According to transition-state theory on r²SCAN+rVV10, the reaction O-H* + HfCp(NMe2)3 → O-Hf(C5H5)(NMe2)2* + HNMe2 (HfCp(NMe2)3 = (cyclopentadienyl)tris(dimethylamido)hafnium) at a full inhibitor layer of trimethoxy(phenyl)silane (bound by SiPh(OMe)3 + H* → SiC8H11O2* + CH4O; 2.5 per nm²) on amorphous HfO2 with 6.7 OH per 100 Å² of surface (1.19 nm² slab cell, gas phase at 10 Pa) (remark: not checked against measurements; a structure isn't fully relaxed; from a constrained structure, not a true saddle; one patch of a glass that a learned potential made; the final products' energy is unknown; with estimated vibrations) has a log10 of the net rate per site in s⁻¹, ignoring competing reactions (150 °C) of -67.9, a log10 of the net rate per site in s⁻¹, ignoring competing reactions (250 °C) of -56.3 and a log10 of the net rate per site in s⁻¹, ignoring competing reactions (350 °C) of -48.4. At the transition-state theory on rev-vdW-DF2//r²SCAN+rVV10 level, the reaction Hf(NMe2)4 → C8H23HfN4* + H* (by C-H scission; Hf(NMe2)4 = tetrakis(dimethylamido)hafnium) on bare Si-Co-Si-terminated CoSi2(111) surface (1.10 nm² slab cell, gas phase at 10 Pa) (remark: this method missed its lab check on sticking probabilities; assumes that the H is carried off) shows a log10 of the net rate per site in s⁻¹, ignoring competing reactions (150 °C) of -0.5. According to transition-state theory on r²SCAN+rVV10, the reaction SiH2(NEt2)2 → SiH(NEt2)2* + H* (SiH2(NEt2)2 = bis(diethylamino)silane) at a full inhibitor layer of butanethiol (bound by BuSH → C4H9S* + ½ H2; 5.7 per nm²) on clean ruthenium (0001) surface (1.57 nm² slab cell, gas phase at 10 Pa) (remark: not checked against measurements; a surface atom is drawn up, over an unknown barrier; from a constrained structure, not a true saddle; the final products' energy is unknown; the inhibitors move aside, over an unknown barrier; with estimated vibrations) has a log10 of the net rate per site in s⁻¹, ignoring competing reactions (150 °C) of -67.2, a log10 of the net rate per site in s⁻¹, ignoring competing reactions (250 °C) of -55.1 and a log10 of the net rate per site in s⁻¹, ignoring competing reactions (350 °C) of -46.8. At the transition-state theory on ωB97M-V//r²SCAN+rVV10 level, the reaction Si-H* + Hf(OtBu)4 → Si-OtBu* + HfH(OtBu)3 (Hf(OtBu)4 = tetrakis(tert-butoxo)hafnium) on 4H-SiC(0001) surface with each outermost Si atom capped by a single H (1.56 nm² slab cell, gas phase at 10 Pa) (remark: r2SCAN+rVV10 missed its lab check on sticking probabilities; a lower path may exist; on the hexagonally stacked one of this polytype's two terraces; with estimated vibrations) shows a log10 of the net rate per site in s⁻¹, ignoring competing reactions (150 °C) of -30.7, a log10 of the net rate per site in s⁻¹, ignoring competing reactions (250 °C) of -26.0, a log10 of the net rate per site in s⁻¹, ignoring competing reactions (350 °C) of -22.9 and a log10 of the net rate per site in s⁻¹, ignoring competing reactions (450 °C) of -20.5. According to transition-state theory on r²SCAN+rVV10, the reaction C2F3O2* + H2O → CF3COOH + OH* at a full inhibitor layer of CF3COOH (bound by CF3COOH + OH* → C2O2F3* + H2O; 3.4 per nm²) on amorphous SiO2 with 4.1 OH per 100 Å² of surface (1.45 nm² slab cell, gas phase at 10 Pa) (remark: this method missed its lab check on layers' densities and losses; an unconfirmed saddle; one patch of a glass that a learned potential made; the loss may only thin the layer; the slab has a lower form; with estimated vibrations) has a log10 of the net rate per site in s⁻¹, ignoring competing reactions (150 °C) of 0.0, a log10 of the net rate per site in s⁻¹, ignoring competing reactions (250 °C) of 0.6, a log10 of the net rate per site in s⁻¹, ignoring competing reactions (350 °C) of 1.0 and a log10 of the net rate per site in s⁻¹, ignoring competing reactions (450 °C) of 1.4. At the transition-state theory on rev-vdW-DF2//r²SCAN+rVV10 level, the reaction [C8H17S]* + Ru(tmm)(CO)3 → [C8H17S]Ru(tmm)(CO)2* + CO (Ru(tmm)(CO)3 = tricarbonyl(trimethylenemethane)ruthenium) at a full inhibitor layer of 1-octanethiol (bound by OctSH → C8H17S* + ½ H2; 6.1 per nm²) on clean copper (111) surface (1.48 nm² slab cell, gas phase at 10 Pa) (remark: not checked against measurements; from a constrained structure, not a true saddle; the final products' energy is unknown; with estimated vibrations) shows a log10 of the net rate per site in s⁻¹, ignoring competing reactions (150 °C) of -111.4, a log10 of the net rate per site in s⁻¹, ignoring competing reactions (250 °C) of -90.3 and a log10 of the net rate per site in s⁻¹, ignoring competing reactions (350 °C) of -76.0. At the transition-state theory on rev-vdW-DF2//r²SCAN+rVV10 level, the reaction PH2(tBu) → PH2* + tBu* (PH2(tBu) = (tert-butyl)phosphine) on germanium (100) surface, 2×1 dimer reconstruction, with one hydrogen atom on each dimer atom (1.28 nm² slab cell, gas phase at 10 Pa) (remark: this method missed its lab check on sticking probabilities; a higher saddle may lie on the way; a lower path may exist; with estimated vibrations) shows a log10 of the net rate per site in s⁻¹, ignoring competing reactions (150 °C) of -34.3, a log10 of the net rate per site in s⁻¹, ignoring competing reactions (250 °C) of -27.8, a log10 of the net rate per site in s⁻¹, ignoring competing reactions (350 °C) of -23.4 and a log10 of the net rate per site in s⁻¹, ignoring competing reactions (450 °C) of -20.6. At the transition-state theory on ωB97M-V//r²SCAN+rVV10 level, the reaction O-[C5H13O2Si]* + MoO2Cl2 → O-MoO2Cl* + [C5H13O2Si]Cl at a full inhibitor layer of trimethoxy(propyl)silane (bound by Si(nPr)(OMe)3 + H* → SiC5H13O2* + CH4O; 2.0 per nm²) on native oxide of tungsten, modeled as amorphous WO3 with 4.1 OH per nm² (1.46 nm² slab cell, gas phase at 10 Pa) (remark: not checked against measurements; an unconfirmed saddle; one patch of a glass that a learned potential made; the separated products may be too high; with estimated vibrations) shows a log10 of the net rate per site in s⁻¹, ignoring competing reactions (250 °C) of -13.0, a log10 of the net rate per site in s⁻¹, ignoring competing reactions (400 °C) of -10.3 and a log10 of the net rate per site in s⁻¹, ignoring competing reactions (550 °C) of -8.5. According to transition-state theory on HSE06-D3(BJ)//r²SCAN+rVV10, the reaction [C4H9S]* + Ru(EtCp)2 → EtCp* + [C4H9S]Ru(EtCp) (Ru(EtCp)2 = bis(ethylcyclopentadienyl)ruthenium) at a full inhibitor layer of butanethiol (bound by BuSH + NH2* → C4H9S* + NH3; 3.4 per nm²), less one molecule per cell, on 2×1 reconstruction of Si(100) with one NH2 and one H coadsorbed on each dimer and NH2 at the same end of every dimer in a row (1.18 nm² slab cell, gas phase at 10 Pa) (remark: not checked against measurements; a higher saddle may lie on the way; crowded by its periodic images; from a constrained structure, not a true saddle; with estimated vibrations) has a log10 of the net rate per site in s⁻¹, ignoring competing reactions (150 °C) of -38.2, a log10 of the net rate per site in s⁻¹, ignoring competing reactions (250 °C) of -31.5 and a log10 of the net rate per site in s⁻¹, ignoring competing reactions (350 °C) of -27.0. According to transition-state theory on ωB97M-V//r²SCAN+rVV10, the reaction [C4H9S]* + HfCl4 → Cl* + [C4H9S]HfCl3 at a full inhibitor layer of butanethiol (bound by BuSH + OH* → C4H9S* + H2O; 5.5 per nm²), less one molecule per cell, on ZnO(0001) (wurtzite, hydroxylated, bridging OH 5.6/nm²) (1.44 nm² slab cell, gas phase at 10 Pa) (remark: not checked against measurements; no saddle was found; other bonds change too; the adsorbed product is only the whole precursor, with a bridging ligand; the polar slab has an unscreened field; the products lie above the transition state; with estimated vibrations) has a log10 of the net rate per site in s⁻¹, ignoring competing reactions (150 °C) of -9.8, a log10 of the net rate per site in s⁻¹, ignoring competing reactions (250 °C) of -6.7 and a log10 of the net rate per site in s⁻¹, ignoring competing reactions (350 °C) of -4.7. According to transition-state theory on optB88-vdW//r²SCAN+rVV10, the reaction O-H* + HfCl4 → O-HfCl3* + HCl at a full inhibitor layer of butylphosphonic acid (bound by BuPO3H2 → PC4H10O3* + H*; 2.8 per nm²), less one molecule per cell, on OH-terminated wz-CoO(0001), 5.7 bridge-bonded OH per nm², a model for cobalt's native oxide (1.40 nm² slab cell, gas phase at 10 Pa) (remark: not checked against measurements; a surface atom is drawn up, over an unknown barrier; from a constrained structure, not a true saddle; the separated products may be too high; this method nearly closes the oxide's gap; with estimated vibrations) has a log10 of the net rate per site in s⁻¹, ignoring competing reactions (150 °C) of -4.1, a log10 of the net rate per site in s⁻¹, ignoring competing reactions (250 °C) of -0.8 and a log10 of the net rate per site in s⁻¹, ignoring competing reactions (350 °C) of 1.4. At the transition-state theory on optB88-vdW//r²SCAN+rVV10 level, the reaction [C5H7O2]* + Mo(cht)(CO)3 → [C5H7O2]Mo(cht)(CO)2* + CO (Mo(cht)(CO)3 = tricarbonyl(cycloheptatriene)molybdenum) at a full inhibitor layer of acetylacetone (enol) (bound by Hacac → C5H7O2* + ½ H2; 3.4 per nm²), less one molecule per cell, on bare TiN(100) surface (1.78 nm² slab cell, gas phase at 10 Pa) (remark: not checked against measurements; a spectator ligand has slipped on or left its metal; with estimated vibrations) shows a log10 of the net rate per site in s⁻¹, ignoring competing reactions (150 °C) of -15.2, a log10 of the net rate per site in s⁻¹, ignoring competing reactions (250 °C) of -12.9 and a log10 of the net rate per site in s⁻¹, ignoring competing reactions (350 °C) of -11.3. At the transition-state theory on optB88-vdW//r²SCAN+rVV10 level, the reaction [C4H9S]* + Ru(tmm)(CO)3 → [C4H9S]Ru(tmm)(CO)2* + CO (Ru(tmm)(CO)3 = tricarbonyl(trimethylenemethane)ruthenium) at a full inhibitor layer of butanethiol (bound by BuSH → C4H9S* + ½ H2; 5.0 per nm²), less one molecule per cell, on Mo(110) with a (2×1) overlayer of 0.5 ML O in threefold hollow sites (1.82 nm² slab cell, gas phase at 10 Pa) (remark: not checked against measurements; a higher saddle may lie on the way; an unconfirmed saddle; the reference layer relaxed to a lower form; with estimated vibrations) shows a log10 of the net rate per site in s⁻¹, ignoring competing reactions (150 °C) of -20.1, a log10 of the net rate per site in s⁻¹, ignoring competing reactions (250 °C) of -16.5 and a log10 of the net rate per site in s⁻¹, ignoring competing reactions (350 °C) of -14.0. According to transition-state theory on rev-vdW-DF2//r²SCAN+rVV10, the reaction MoO2(acac)2 → C10H13MoO6* + H* (by C-H scission; MoO2(acac)2 = bis(acetylacetonato)dioxomolybdenum) on clean platinum (111) surface (1.67 nm² slab cell, gas phase at 10 Pa) (remark: this method missed its lab check on sticking probabilities; assumes that the H is carried off; its electronic state is in doubt) has a log10 of the net rate per site in s⁻¹, ignoring competing reactions (150 °C) of 4.2, a log10 of the net rate per site in s⁻¹, ignoring competing reactions (250 °C) of 4.1, a log10 of the net rate per site in s⁻¹, ignoring competing reactions (350 °C) of 4.0 and a log10 of the net rate per site in s⁻¹, ignoring competing reactions (450 °C) of 3.4. At the transition-state theory on optB88-vdW//r²SCAN+rVV10 level, the reaction O-[C6H12BO2]* + MoO2Cl2 → O-MoO2Cl* + [C6H12BO2]Cl at a full inhibitor layer of pinacolborane (bound by HBpin + H* → BC6H12O2* + H2; 2.7 per nm²) on amorphous Al2O3 with 7.2 OH per 100 Å² of surface (1.11 nm² slab cell, gas phase at 10 Pa) (remark: not checked against measurements; an unconfirmed saddle; one patch of a glass that a learned potential made; the slab has a lower form; with estimated vibrations) shows a log10 of the net rate per site in s⁻¹, ignoring competing reactions (250 °C) of -2.7, a log10 of the net rate per site in s⁻¹, ignoring competing reactions (400 °C) of -2.4 and a log10 of the net rate per site in s⁻¹, ignoring competing reactions (550 °C) of -2.1. At the transition-state theory on r²SCAN+rVV10 level, the reaction C4H12NSi* + H2 → C4H13NSi + H* at a full inhibitor layer of bis(dimethylamino)dimethylsilane (bound by SiMe2(NMe2)2 + H* → SiC4H12N* + C2H7N; 1.9 per nm²) on amorphous RuO2 film on Ru(0001) bearing 3.8 OH/nm² (model of the native oxide on Ru) (1.57 nm² slab cell, gas phase at 10 Pa) (remark: this method missed its lab check on layers' densities and losses; one patch of a glass that a learned potential made; the loss may only thin the layer; the reference surface relaxed to a lower form; with estimated vibrations) shows a log10 of the net rate per site in s⁻¹, ignoring competing reactions (150 °C) of -21.2, a log10 of the net rate per site in s⁻¹, ignoring competing reactions (250 °C) of -15.5, a log10 of the net rate per site in s⁻¹, ignoring competing reactions (350 °C) of -12.1 and a log10 of the net rate per site in s⁻¹, ignoring competing reactions (450 °C) of -9.8. At the transition-state theory on ωB97M-V//r²SCAN+rVV10 level, the reaction N-H* + Ru(EtCp)2 → N-Ru(EtCp)* + EtCpH (Ru(EtCp)2 = bis(ethylcyclopentadienyl)ruthenium) at a full inhibitor layer of phenol (bound by phenol → C6H5O* + H*; 1.7 per nm²) on amorphous Si3N4 with 4.3 NH2 and 4.3 NH per nm² (1.16 nm² cell, gas at 10 Pa) (remark: not checked against measurements; its edge-sharing tetrahedra may be unusually reactive; one patch of a glass that a learned potential made; the slab has a lower form; with estimated vibrations) shows a log10 of the net rate per site in s⁻¹, ignoring competing reactions (150 °C) of -25.6, a log10 of the net rate per site in s⁻¹, ignoring competing reactions (250 °C) of -21.0 and a log10 of the net rate per site in s⁻¹, ignoring competing reactions (350 °C) of -17.8. According to transition-state theory on ωB97M-V//r²SCAN+rVV10, the reaction Ru(dmpd)* + H2 → RuH* + Hdmpd on hydroxylated monoclinic ZrO2(-111), with 4.5 bridging OH per nm², carrying the product of O-H* + Ru(dmpd)2 → O-Ru(dmpd)* + Hdmpd (1.33 nm² cell, gas at 10 Pa) (remark: not checked against measurements; a structure isn't fully relaxed; includes a rearrangement of the surface; the precursor's own reaction is doubtful; the product can fall back, so it assumes a further step that takes 1 s; with estimated vibrations) has a log10 of the net rate per site in s⁻¹, ignoring competing reactions (150 °C) of -12.7, a log10 of the net rate per site in s⁻¹, ignoring competing reactions (250 °C) of -12.4, a log10 of the net rate per site in s⁻¹, ignoring competing reactions (350 °C) of -12.2 and a log10 of the net rate per site in s⁻¹, ignoring competing reactions (450 °C) of -12.1. At the transition-state theory on optB88-vdW//r²SCAN+rVV10 level, the reaction MoO2Cl2 → MoOCl2* + O* at a full inhibitor layer of ethanol (bound by EtOH → C2H5O* + ½ H2; 6.7 per nm²), less one molecule per cell, on clean tungsten (110) surface (1.48 nm² slab cell, gas phase at 10 Pa) (remark: not checked against measurements; from a constrained structure, not a true saddle; other bonds change too; the adsorbed precursor is ionized, so this holds only at about one per cell; the reference layer relaxed to a lower form; the top may be a constrained point on the way into the layer; the top of the way in, as none of the reaction's own was located; with estimated vibrations) shows a log10 of the net rate per site in s⁻¹, ignoring competing reactions (250 °C) of 4.2, a log10 of the net rate per site in s⁻¹, ignoring competing reactions (400 °C) of 4.1 and a log10 of the net rate per site in s⁻¹, ignoring competing reactions (550 °C) of 3.9. According to transition-state theory on optB88-vdW//r²SCAN+rVV10, the reaction MoO2Cl2 → MoOCl2* + O* at a full inhibitor layer of butanethiol (bound by BuSH → C4H9S* + ½ H2; 7.0 per nm²), less one molecule per cell, on clean rhodium (111) surface (0.99 nm² slab cell, gas phase at 10 Pa) (remark: not checked against measurements; an unconfirmed saddle; its electronic state is in doubt; r2SCAN+rVV10's magnetism here may be an artefact; the product can fall back, so it assumes a further step that takes 1 s; the reference layer relaxed to a lower form; with estimated vibrations) has a log10 of the net rate per site in s⁻¹, ignoring competing reactions (250 °C) of -23.3, a log10 of the net rate per site in s⁻¹, ignoring competing reactions (400 °C) of -21.0 and a log10 of the net rate per site in s⁻¹, ignoring competing reactions (550 °C) of -19.6. According to transition-state theory on HSE06-D3(BJ)//r²SCAN+rVV10, the reaction O-H* + Hf(NMe2)4 → O-Hf(NMe2)3* + HNMe2 (Hf(NMe2)4 = tetrakis(dimethylamido)hafnium) at a full inhibitor layer of (dimethylamino)trimethylsilane (bound by SiMe3(NMe2) + H* → SiC3H9* + C2H7N; 2.3 per nm²) on hydroxylated rutile SnO2(110), with 4.7 terminal OH and 4.7 bridging OH per nm² (1.29 nm² cell, gas at 10 Pa) (remark: not checked against measurements; a product has no bond to the surface, and might desorb; a surface atom is drawn up, over an unknown barrier; from a constrained structure, not a true saddle; its electronic state is in doubt; may be too low, as electrons probably enter the slab's coarsely sampled conduction band; sensitive to the slab's thickness; with estimated vibrations) has a log10 of the net rate per site in s⁻¹, ignoring competing reactions (250 °C) of -23.9 and a log10 of the net rate per site in s⁻¹, ignoring competing reactions (350 °C) of -20.9. At the transition-state theory on rev-vdW-DF2//r²SCAN+rVV10 level, the reaction [C6H5N]H* + Ru(EtCp)2 → [C6H5N]Ru(EtCp)* + EtCpH (Ru(EtCp)2 = bis(ethylcyclopentadienyl)ruthenium) at a full inhibitor layer of aniline (bound by aniline → C6H6N* + H*; 2.7 per nm²), less one molecule per cell, on bare (010) surface plane of NiSi (Pnma indexing, shortest cell edge along b) (1.13 nm² slab cell, gas phase at 10 Pa) (remark: not checked against measurements; crowded by its periodic images; from a constrained structure, not a true saddle; the final products' energy is unknown; the slab has a lower form; with estimated vibrations) shows a log10 of the net rate per site in s⁻¹, ignoring competing reactions (150 °C) of -35.4, a log10 of the net rate per site in s⁻¹, ignoring competing reactions (250 °C) of -28.9 and a log10 of the net rate per site in s⁻¹, ignoring competing reactions (350 °C) of -24.5. According to transition-state theory on rev-vdW-DF2//r²SCAN+rVV10, the reaction Ru(EtCp)(NC4H4) → Ru(EtCp)* + NC4H4* (Ru(EtCp)(NC4H4) = (ethylcyclopentadienyl)(pyrrolyl)ruthenium) on bare cubic TaN(100), distorted (1.54 nm² cell, gas at 10 Pa) (remark: this method missed its lab check on sticking probabilities; a higher saddle may lie on the way; a structure isn't fully relaxed; its electronic state is in doubt; the adsorbed molecule has a nearly broken bond; the ideal slab's distortion is peculiar to this cell; the product can fall back, so it assumes a further step that takes 1 s) has a log10 of the net rate per site in s⁻¹, ignoring competing reactions (150 °C) of 3.5, a log10 of the net rate per site in s⁻¹, ignoring competing reactions (250 °C) of 2.9, a log10 of the net rate per site in s⁻¹, ignoring competing reactions (350 °C) of 2.4 and a log10 of the net rate per site in s⁻¹, ignoring competing reactions (450 °C) of 2.1.